Computed values

Crystal; Symmetry; System; Theory; Remark; Result
gamma-MoC; P-6m2, hexagonal; phosphorus-on-carbon substitution, 1 out of 18; LDA; -; density of states within about 0.4 eV of the Fermi energy 0.230 states/eV per atom
rhombohedral Mn5Al8; -; vanadium-on-aluminum substitution (next to 9 Al and 3 Mn), 1 out of 16; BEEF-vdW; doubtful; "density of states within about 0.4 eV of the Fermi energy 0.776 states/eV per atom; near-EF spin polarization 9.80 %; total spin magnetic moment of the cell 21.67 μ_B; maximum local spin moment 2.629 μ_B"